r²SCAN predicts that HfZnBi (I4/mmm) has an E_form of -0.2 eV per atom.
PBEsol predicts that WFe4 (I4/m) (remark: doubtful) has an E_form of 0.1 eV per atom.
PET-MAD-S 1.6 (machine-learned potential) gives RuNbSi (P-62m, No. 189) an E_form of -0.7 eV per atom.
r²SCAN predicts that Mg4RuCu3 (P4/mmm) has an E_form of 0.0 eV per atom.
rev-vdW-DF2 gives AuSbS2 (Pnma) an E_form of -0.1 eV per atom.
r²SCAN gives CaB2Se4 (Cccm, No. 66) an E_form of -0.8 eV per atom.
SevenNet-l3i5 (machine-learned potential) gives Pd4MnY2As3 (P-4m2, No. 115) an E_form of -0.8 eV per atom.
r²SCAN predicts that AuCu2Y3 (P4/mmm, No. 123) (remark: doubtful: it includes the strain energy of another functional's geometry) has an E_form of -0.5 eV per atom.